compound & symmetry & system & method & remark & result \\
\hline
hydroxylated α-Al$_2$O$_3$(0001) (15.3 bridging OH/nm²) & - & band of the O-H stretch of weakly hydrogen-bonded OH bonded to two Al (2 modes per cell) at the reacting site before the step O-H* + (O)2MoF4* → (O)3MoF3* + HF (earlier: MoF6 binds at O-H and loses F as HF, then the grafted group loses F as HF to another O-H), supercell cross-section 1.4 nm² & rev-vdW-DF2 & such values missed their lab check in r2SCAN+rVV10 & harmonic freq. (intensity-weighted avg.) 3665 1/cm \\
reaction Ru(PhEt)(chd)* → Ru(cyclo[CH2CHCHCHCHCH])(PhEt)* + H* on Ru(10-15) precovered with 1.2 PhEt per nm² & - & 1.69 nm² cell, PhEt: ethylbenzene, chd: 1,3-cyclohexadiene & optB88-vdW//rev-vdW-DF2 & the same calculation in rev-vdW-DF2 missed its lab check on clean surfaces' barriers & transition-state energy referenced to the vapor-phase reactant -4.73 eV; change in transition-state energy from the clean surface, with both energies relative to the gas 0.33 eV \\
gaseous AsH(OMe) & - & name: hydrido(methoxo)arsenic & binary-encounter-Bethe (BEB) theory on G0W0 levels//ωB97X-D3(BJ) & not checked against measurements & ⟨σ$_{ion}$ v⟩ for Maxwellian electrons at kT_e = 2 eV 3.6e-16 m³/s; ⟨σ$_{ion}$ v⟩ for Maxwellian electrons at kT_e = 3 eV 2.5e-15 m³/s; ⟨σ$_{ion}$ v⟩ for Maxwellian electrons at kT_e = 5 eV 1.4e-14 m³/s; ⟨σ$_{ion}$ v⟩ for Maxwellian electrons at kT_e = 10 eV 6.8e-14 m³/s \\
a-InGaZnO$_4$ & - & O atom (neighbours Ga at 1.84 Å (which has 4 O), Zn at 2.02 Å (4 O), In at 2.11 Å (5 O); 3.22 Å from the defect) at an O vacancy (charge +2; the missing O was bonded to 4 Zn; nearest metals Zn at 2.3 Å, Zn at 2.4 Å, Zn at 2.4 Å, Zn at 3.3 Å and Zn at 3.4 Å) & r2SCAN with a full core hole & such values missed their lab check; a learned potential made the glass & shift in the O K-edge absorption threshold with respect to the same atom without the defect -0.90 eV; E$_{centroid}$(with defect) − E$_{centroid}$(without defect) for the same atom's O K-edge absorption 0.09 eV \\
m-HfO$_2$ & - & C incorporated on the O sublattice neighboring Ti incorporated on the Hf sublattice ($\mathrm{C_{O}}$–$\mathrm{Ti_{Hf}}$), charge +1, spin 1/2, on the O site with 3 Hf at a mean 2.08 Å, about C1 symmetry, nucleus: C with 1 O at 1.39 Å, 1 Ti at 1.96 Å and 2 Hf at 2.36 to 2.68 Å, part of the defect and with the most spin & r2SCAN on HSE06 geometries & this charge is never the stable one & atomic spin population (Voronoi partitioning) 0.598 electrons \\
[Ba(C$_3$H$_2$O$_4$)(H$_2$O)$_8$]⁰(aq) & - & tricapped trigonal prismatic, singlet, ligand bound by 1 carboxyl O; ligand, in any protonation state: malonate & ωB97M-V/SMD//B3LYP-D4 with no outer waters & - & Ba–O(carboxyl) Wiberg bond index 0.06; highest WBI among the Ba–H2O bonds 0.04 \\
H loss from cyclo[CCHCHCHCH]* to the surface, giving cyclo[CCCHCHCH]* + H*, on Rh(100) & - & - & optB88-vdW//rev-vdW-DF2 & the same calculation in rev-vdW-DF2 missed its lab check & activation energy from the adsorbed reactant 0.66 eV \\
amorphous In-Ga-Zn oxide (In:Ga:Zn = 1:4:1) & - & Ga atom (neighbours O at 1.86, 1.86, 1.86 and 1.87 Å; nearest metal Ga at 2.86 Å; 2.34 Å from the defect) at an O vacancy (charge +2; the missing O was bonded to 1 In and 3 Ga; nearest metals Ga at 2.1 Å, Ga at 2.2 Å, Ga at 2.3 Å, In at 2.5 Å and Ga at 3.1 Å) & HSE06 ΔSCF on r2SCAN geometries & not checked against measurements; a learned potential made the glass; includes a lasting rearrangement of the glass; without the cell's charged background, about 0.2 eV higher per unit of positive charge & Ga 2p core-level shift (CLS) from the mean Ga binding energy in the pristine film 0.47 eV \\
β-Si3N4(0001) with 6.0 OH and 6.0 NH per nm² & - & ordered monolayer of the silanetriol C6H3F5O3Si (O-H* + R-Si(OH)3 → O-Si(OH)2R* + H2O, R = pentafluorophenyl), 4 molecules per nm², 2 per cell & BEEF-vdW on rev-vdW-DF2 geometries & not checked against measurements; the silanes aren't cross-linked; the uncoated surface has a lower, rebuilt form & monolayer formation energy per molecule from the uncoated substrate and the vapor (negative values favorable) -0.34 eV \\
the gas-phase oxidative addition Ru(CH2CHCHCH2)(CO)2 + CH3OH → RuH(CH2CHCHCH2)(CH3O)(CO)2 & - & - & ωB97M-V//ωB97X-D3(BJ) & - & Eckart tunneling correction factor for the highest transition state at 100 °C 2.4; Eckart tunneling correction factor for the highest transition state at 200 °C 1.7; Eckart tunneling correction factor for the highest transition state at 300 °C 1.4; Eckart tunneling correction factor for the highest transition state at 400 °C 1.3 \\
loss of one O atom from adsorbed HCHO to the Mo(110) surface, leaving CH$_2$* and O*, at a N(CH$_3$)$_2$ precoverage of 4.5 per nm² & - & cell cross-section 1.12 nm^2 & harmonic transition-state theory on r2SCAN+rVV10//rev-vdW-DF2 & the same calculation in rev-vdW-DF2 missed its lab check on clean surfaces' barriers; the layer rearranges into a higher form than its reference, and a lower one may exist & lg(k$_{fwd}$/s⁻¹) at 200 °C 5.2; lg(k$_{fwd}$/s⁻¹) at 300 °C 6.6; lg(k$_{fwd}$/s⁻¹) at 400 °C 7.6; log10 of the reverse reaction rate per site in s⁻¹ at unit coverages and 300 °C -10.2 \\
a-InGaO (In:Ga = 2:1) & - & H atom (neighbours Ga at 1.60 Å (which has 3 O), Ga at 2.05 Å (4 O); nearest O at 2.52 and 2.68 Å) at an O vacancy holding one H (charge 0; as H on metal; the missing O was bonded to 2 In and 2 Ga; nearest metals Ga at 1.9 Å, Ga at 2.1 Å, In at 2.2 Å, In at 2.6 Å and Ga at 3.4 Å) & HSE06 on r2SCAN geometries & a learned potential made the glass; the structure isn't a minimum in HSE06; it may ionize in a larger cell; this form is never the stable one in HSE06 & s-orbital spin population in the atom's PAW sphere 0.007 electrons \\
a-Ga$_2$O$_3$ & - & O atom (bonded to 3 Ga; 3.30 Å from the defect) (the higher in shift of 2 such) at interstitial H (charge -1; as H on metal; nearest metals Ga at 1.6 Å, Ga at 2.8 Å, Ga at 2.9 Å, Ga at 3.0 Å and Ga at 3.2 Å) & r²SCAN & not checked against measurements; a learned potential made the glass; usually not the lowest form at this charge; without the cell's charged background, about 0.2 eV higher per unit of positive charge; with the core hole its sign may differ & O 1s binding energy shift in the initial-state approximation, relative to the O mean in the pristine film 0.79 eV; initial-state contribution to the O 1s binding energy shift, referenced to the same atom with no defect present -0.07 eV \\
CaF2 & Fm-3m & interstitial Ag, with the pure elements as reservoirs & rev-vdW-DF2 with HSE06 band edges & a lower state may be missing; not checked against measurements & defect formation energy at mid-gap 3.37 eV; q minimizing the formation energy E$_f$(q) at E$_F$ = E$_g$/2 above the VBM 1 e \\
attack by H$_2$O$_2$, with retention of its O–O bond, that ruptures the Mo–O bond of a MoO$_2$(OH)-OMoO$_2$OH cluster representing MoO$_3$ in aqueous medium & - & 3 additional explicit water molecules, 1 M etchant, pathway in which the metal first binds the incoming group & ωB97M-V/SMD//B3LYP-D4 & this method missed its lab check; includes the metal's uptake of water; the metal may hold too few waters; forms with a further bridge, which can be much lower, were left out & relative Gibbs energy of the pre-reactive complex (25 °C, separated reactants as zero) -0.8 kJ/mol; free energy of the Mo–O bond-forming transition state TS1 relative to the isolated reactants at 25 °C 18.4 kJ/mol; Gibbs free energy of the first intermediate (bond intact, new non-water ligand on the metal) relative to the separated reactants at 25 °C 4.2 kJ/mol; G(INT2) − G(separated reactants) at 25 °C (bond intact, new non-aqua ligand on the metal) -11.9 kJ/mol; G$_{rel}$ of the 3rd TS (H transfer, T = 25 °C, zero at separated reactants) 21.2 kJ/mol \\
α-cristobalite SiO2(101) with 4.9 single silanols per nm² & - & band of the bend of OH bonded to Si (mixed with the Si-O stretch of OH bonded to Si; the 3rd highest in wavenumber of 4 such; one mode per cell) at the reacting site after the step O-H* + Si(nPr)(OMe)3 → O-Si(nPr)(OMe)2* + MeOH, 1.6 nm² cell & rev-vdW-DF2 & such values missed their lab check in r2SCAN+rVV10; the product may have lower forms & harmonic vibrational frequency 910 1/cm \\
amorphous GeO2 & - & reaction Ge-O + CH3OH → Ge-OCH3 + H-O of one molecule with one Ge-O bond, at one 1.77 Å bond picked for a low product, with the attacked Ge bonded to 4 O, and the leaving O to 2 Ge at an angle of 111° to the bond, before the molecule comes & r2SCAN+rVV10 & a learned potential made the glass & net charge on the attacked Ge by Bader partitioning 2.52 e; QTAIM charge of the leaving O atom -1.20 e \\
zinc-blende-type GaN alloyed with Mg and Ge at cation fractions of 4.17% and 4.17%, respectively & - & σ = 0, single SQS configuration, Ga$_{44}$Mg$_2$Ge$_2$N$_{48}$ & r2SCAN+rVV10 & not checked against measurements & relative energy (wurtzite phase = 0) 22.1 meV per formula unit \\
first intermediate in the aqueous oxidation of the Ge-Si bond of Ge(SiH3)2(OH)-SiH3 (a cluster model of SiGe) by H2O2 with HCl & - & 3 further explicit waters, etchant at 1 mol/L, its parts already together, multistep oxidation; at this point: with the bond whole & ωB97M-V/SMD//B3LYP-D4 & - & Wiberg bond index of the Ge–Si bond to the leaving group 0.92; charge of the central Ge in Knizia's intrinsic atomic orbital scheme 0.21 e; IAO atomic charge on the departing Si atom 0.59 e \\
CO$_2$ on the bare (0001) facet of hexagonal La$_2$O$_3$ & - & non-dissociative adsorption, θ = 0.83 nm⁻² & ωB97M-V//r2SCAN+rVV10 & a bond of the surface opens & adsorbate binding energy E$_b$ (more negative = stronger binding) -1.44 eV \\
HfSi$_2$ & Cmcm, No. 63 & isolated [100] wire in vacuum, 1.48 nm in diameter,, 39 atoms per unit cell, composition Hf$_{13}$Si$_{26}$, T = 300 K, transport along the wire axis & RPBE on rescaled r2SCAN geometries & not checked against measurements; partly reconstructed from the ideal cut & ballistic conductance G with a rigid -0.2 eV shift of the Fermi level 5.58 G₀; ballistic conductance G with a rigid -0.1 eV shift of the Fermi level 4.14 G₀; ballistic conductance G with a rigid +0.1 eV shift of the Fermi level 5.79 G₀; ballistic conductance G with a rigid +0.2 eV shift of the Fermi level 5.39 G₀ \\
cubic diamond (C) & - & substitutional B neighboring substitutional Be ($\mathrm{B_{C}}$–$\mathrm{Be_{C}}$), charge -1, atom: C with 3 C at 1.50 to 1.54 Å and 1 Be at 1.60 Å, 1.6 Å from the defect & PBEsol ΔSCF on r2SCAN geometries & such values missed their lab check; one k-point can split like atoms by about 0.3 eV & binding-energy shift of the C 1s photoemission peak from its position in the defect-free material -2.87 eV \\
wurtzite AlN & P63mc & interstitial Ru, charge +2, no free-carrier scattering, 1e20 defects/cm³, averaged over directions & HSE06 (partly with r2SCAN force constants) + T-matrix and Boltzmann transport & the same calculation in r2SCAN missed its lab check on dopants that give free carriers; the defect's scattering is probably a little low & phonon thermal conductivity at 300 K including only the defect's force-constant perturbation and not its mass 188 W/m·K \\
Al_In-F complex near the a-HfO$_2$/a-In$_2$O$_3$ interface & - & 3.0 Å into the a-In$_2$O$_3$ from interface 1 & r²SCAN & one site in one model; not checked against measurements & binding energy E$_b$ referenced to an isolated F atom, positive for a bound state, with the defect charge unchanged at +1 3.99 eV; binding energy E$_b$ referenced to an isolated F atom, positive for a bound state, with the defect charge unchanged at 0 3.45 eV; binding energy with respect to atomic F (positive = exothermic binding) at E$_F$ = E$_V$ of amorphous In$_2$O$_3$ 2.85 eV \\
alpha-GaN & - & In incorporated on the Ga sublattice neighboring a Ga monovacancy ($\mathrm{In_{Ga}}$–$\mathrm{V_{Ga}}$), N↑ − N↓ equivalent to 3 μB at q = 0 and 2 μB at q = -1 & HISS & the spin is unsure; from an extrapolated curve; such barriers missed their lab check, and real ones can be far lower & classical activation energy for electron capture at charge 0, from the CC diagram 0.80 eV; E$_b$,p (classical, CC diagram, q = -1 before capture) 0.51 eV \\
adsorbed Bi 2-mer on clean rutile-type TiO$_2$(110) & - & unreacted with the surface & r2SCAN+rVV10 & this method missed its lab check; depends on the slab's thickness & heaped or upright minus flat-lying energy difference 0.60 eV \\
the reaction MoI4* → MoI3* + I* on Si-terminated tetragonal MoSi2(112) precovered with 8.1 Cl per nm² & - & 1.24 nm² cell & harmonic transition-state theory on r2SCAN+rVV10//rev-vdW-DF2 & the same calculation in rev-vdW-DF2 missed its lab check on clean surfaces' barriers; the layer has a lower arrangement that the search missed; the surface itself rearranges; the layer rearranges into a higher form than its reference, and a lower one may exist; may include a further rebuilding of the surface; no saddle, and the path may rise further; may be too fast, as any rise to the separated fragments isn't counted & log₁₀ of the reaction probability per gas-surface collision at 300 °C, without blocking by the layer -16.9 \\
amorphous In-Ga-Zn oxide (In:Ga:Zn = 2:3:1) & - & Zn atom (bonded to 5 O; to 4 O without the defect; 2.61 Å from the defect) at interstitial H (charge +1; as a hydroxyl; nearest metals Ga at 2.5 Å, Zn at 2.6 Å, Zn at 2.8 Å, In at 2.9 Å and In at 2.9 Å) & r²SCAN & such values missed their lab check; a learned potential made the glass & ⁶⁷Zn quadrupole coupling constant (C_Q) 21.3 MHz; electric field gradient asymmetry parameter 0.36 \\
amorphous mixed oxide of indium, gallium and zinc in the atomic proportions 1:1:2 & - & O atom (bonded to 2 In and 2 Zn; 3.78 Å from the defect) at interstitial H (charge -1; as a hydroxyl; nearest metals Zn at 2.5 Å, Zn at 2.5 Å, Zn at 2.7 Å, Ga at 2.8 Å and In at 3.1 Å) & HSE06 on r2SCAN geometries & such values missed their lab check; a learned potential made the glass; it may ionize in a larger cell; metals trap two of the electrons, and in HSE06 such forms are almost never as stable as charge +1; includes a lasting rearrangement of the glass & ¹⁷O quadrupolar coupling constant C_Q -2.29 MHz \\
gaseous MnH(CO) & - & name: carbonylhydridomanganese & binary-encounter-Bethe (BEB) theory on G0W0 levels//ωB97X-D3(BJ) & not checked against measurements & ⟨σ$_{ion}$ v⟩ for Maxwellian electrons at kT_e = 2 eV 4.1e-16 m³/s; ⟨σ$_{ion}$ v⟩ for Maxwellian electrons at kT_e = 3 eV 2.4e-15 m³/s; ⟨σ$_{ion}$ v⟩ for Maxwellian electrons at kT_e = 5 eV 1.2e-14 m³/s; ⟨σ$_{ion}$ v⟩ for Maxwellian electrons at kT_e = 10 eV 5.6e-14 m³/s \\
silicon vacancy near the interface between SiO$_2$ and Si$_{0.5}$Ge$_{0.5}$(001) strained to the Si lattice & - & 0.9 Å into the Si0.5Ge0.5 from interface 1, at a site bonded to 1 Ge + 2 O + 1 Si, Fermi level at the VBM of Si0.5Ge0.5, against Si & r²SCAN & one site in one model; the defect moves or rebonds away from this site; not checked against measurements & formation energy of the -1 charge state 1.06 eV \\
ZrN & Fm-3m & free-standing 1.13 nm thick (110) film, 7 atomic layers, 300 K, current along [001] & PBEsol on rescaled r2SCAN geometries & not checked against measurements & G$_{ball}$/W (ΔE$_F$ = -0.2 eV) 10.5 G₀/nm; G$_{ball}$/W (ΔE$_F$ = -0.1 eV) 11.4 G₀/nm; G$_{ball}$/W (ΔE$_F$ = +0.1 eV) 12.3 G₀/nm; G$_{ball}$/W (ΔE$_F$ = +0.2 eV) 12.3 G₀/nm \\